Calculated properties

- Fe9Ti7O24 (space group P1): r2SCAN+U shifted to the HSE06 gap real part of the refractive index at 589 nm with the electric field 44° off the b axis 2.14, principal refractive index at 589 nm (axis inclined 40° to c) 2.31, real part of the refractive index at 589 nm with the electric field 48° off the b axis 2.38
- LiPd(IO3)4 (space group #2): r2SCAN+rVV10 shifted to the HSE06 gap principal refractive index at 589 nm (axis inclined 13° to c) 2.23, refractive index at 589 nm for light polarized at 13° to a 2.34, real part of the refractive index at 589 nm with the electric field 11° off the b axis 2.45
- Ca5Si2N6 (space group #12): r2SCAN shifted to the HSE06 gap principal refractive index at 589 nm (axis inclined 17° to c) 2.15, refractive index at 589 nm for light polarized at 27° to a 2.19, refractive index for 589 nm light polarised parallel to the b-axis 2.22
- CoGeOS (space group #11): r2SCAN+rVV10 shifted to the HSE06 gap refractive index for 589 nm light polarised parallel to the b-axis 2.82, refractive index at 589 nm for light polarized at 16° to a 2.48, principal refractive index at 589 nm (axis inclined 18° to c) 2.87
- LaPN2 (space group #15): r2SCAN shifted to the HSE06 gap principal refractive index at 589 nm (axis inclined 57° to c) 2.26, refractive index for 589 nm light polarised parallel to the b-axis 2.50, refractive index at 589 nm for light polarized at 31° to a 2.76
- RbAgCdCl4 (space group P21/m): r2SCAN+rVV10 shifted to the HSE06 gap refractive index for 589 nm light polarised parallel to the b-axis 1.76, refractive index at 589 nm normal to the bc plane 1.78, nc(589 nm) 1.81
- Be2CoBr6 (space group #15): r2SCAN+U+rVV10 shifted to the HSE06 gap refractive index for 589 nm light polarised parallel to the b-axis 1.87, principal refractive index at 589 nm (axis inclined 40° to c) 1.87, refractive index at 589 nm for light polarized at 16° to a 1.89
- C8H20N10Ni (space group #14): r2SCAN+rVV10 shifted to the HSE06 gap RI at 589 nm (almost normal to the bc plane) 1.68, refractive index for 589 nm light polarised parallel to the b-axis 1.71, principal refractive index at 589 nm (axis inclined 7° to c) 1.81